Simulation summary

Crystal & Symmetry & Functional & Remark & Result \\
\hline
Sc6Ni2N & P21/c & DFT (r2SCAN) & - & avg. Bader charge (Sc) 1.36 e; avg. Bader charge (Ni) -2.76 e; avg. Bader charge (N) -2.01 e \\
ThRuAl & Pnma & DFT (r2SCAN) & - & optical dielectric constant (real part, 633 nm) 1.3; Im(ε) at 633 nm 27 \\
dibarium silicide & Fm-3m & r²SCAN + spin-orbit coupling & - & hole-band spin splitting 0.00 meV; spin-splitting parameter α of the valence band 0.00 eV Å; CB spin splitting 0.00 meV; spin-splitting strength α in the conduction band 0.00 eV Å \\
ordered CeI1.5Cl1.5 & P-6, #174 & r²SCAN+U & - & depth of the other spin channel's band edge below the valence band maximum 0.37 eV; conduction band edge splitting ΔE$_{c}$ between spin channels 0.82 eV \\
YSc$_{3}$Se$_{4}$ & Cmmm & DFT (r2SCAN) & - & 450 nm reflectance 8 %; 550 nm reflectance 39 %; 633 nm reflectance 63 %; 650 nm reflectance 67 % \\
Mn$_{2}$NiRh$_{9}$ & P4/mmm & DFT (r2SCAN) & - & V$_{zz}$(Mn) -0.95 ×10²¹ V/m²; EFG asymmetry (Mn) 0.00; Mn NQCC (absolute value) 7.60 MHz; highest zero-field quadrupole resonance frequency of the Mn nuclei 2.28 MHz; V$_{zz}$(Ni) 0.44 ×10²¹ V/m²; EFG asymmetry (Ni) 0.00 \\
C$_{7}$H$_{7}$NO$_{3}$ & P-1 & r²SCAN+rVV10 & - & elastic stiffness constant C$_{11}$ 21.0 GPa; elastic stiffness constant C$_{12}$ 4.9 GPa; elastic stiffness constant C$_{13}$ 11.0 GPa; elastic stiffness constant C$_{22}$ 45.4 GPa; elastic stiffness constant C$_{23}$ 5.2 GPa; elastic stiffness constant C$_{33}$ 15.4 GPa \\
monoclinic PrMn$_{7}$O$_{12}$ & - & hybrid DFT (HSE06) & 4f levels left out & calculated bandgap E$_{g}$ for a single spin orientation 4.82 eV \\